## Nb4ZnSiC2 [P-6m2]
DFT-PBEsol results
elastic constant C33: 257.9 GPa
elastic constant C44: 130.7 GPa
Poisson's ratio (Hill average): 0.285
longitudinal speed of sound in a polycrystal: 6.606 km/s
transverse speed of sound in a polycrystal: 3.619 km/s
elastic Debye temperature: 498.9 K